crystal  space group  system  method  remark  result
Ba2SrY2Cu2PtO10  C2/m  -  r2SCAN+U  -  volume 14 Å³ per atom
ZrV2O4  Fd-3m  -  r2SCAN+U  -  largest atomic moment 2.20 μB; magnetisation 0.00 T; lead of parallel spins over the best other order -155.7 meV per magnetic atom
Bi4Co2O9  P1  -  r2SCAN meta-GGA  -  calculated least direct gap 0.54 eV
Co2CuGa4  P4/mmm  -  r2SCAN meta-GGA  -  net moment 0.0 μB per atom
MnSiO3  P21/c  -  r2SCAN+U  -  shear modulus 48 GPa; Young's modulus 121 GPa
MgNiCoO4  Imma  -  r2SCAN+U  -  density 4.88 g/cm³; energy above competing phases 42 meV/atom
Zn2MnSnO6  C2  -  r2SCAN+U+rVV10  the magnetic order is undecided  net moment 0.1 μB per atom
Co2GaF7  C2221  -  r2SCAN+U  -  energy of formation -2.6 eV per atom
CrFe3As3  C2/m  -  r2SCAN+rVV10  the magnetic order is undecided  largest atomic moment 2.94 μB; magnetisation 1.21 T; size of the spin polarisation at Fermi level 1 %; lead of parallel spins over the best other order 0.0 meV per magnetic atom
CaV2TcO8  C2/m  start: r²SCAN  DFT (r2SCAN)  -  band gap of the r2SCAN run from which G0W0 starts 1.60 eV
PtSb2S4  P-1  -  r2SCAN+rVV10  -  net moment 0.0 μB per atom
V3In2Sn5  P-1  -  r2SCAN meta-GGA  -  net moment 0.0 μB per atom